Computed values

At the r²SCAN+rVV10 level, monoclinic Ta₂Se₅ in C2/m, no. 12 shows an atomic volume of 23.0 Å3/atom.